DFT results

orthorhombic CdZn2S3 (#36) by r2SCANh → net moment 0.00 μB/atom
orthorhombic In4SnTe7 (#31) by r2SCAN+rVV10 → net moment 0.00 μB/atom
orthorhombic Y3Ni2Cu9 (#71) by r2SCAN → net moment 0.00 μB/atom
Sc2AgHg (Fm-3m) by r2SCAN → net moment 0.00 μB/atom
rhombohedral Sc3InS6 (#146) by r2SCAN+rVV10 → net moment 0.00 μB/atom
orthorhombic Hf4InC2 (#63) by r2SCAN → net moment 0.00 μB/atom
YAlCO (P63mc) by rev-vdW-DF2 → net moment 0.00 μB/atom
orthorhombic Dy4AlS2 (#63) by r2SCAN (remark: 4f moments left out; the magnetic order is undecided) → net moment 0.05 μB/atom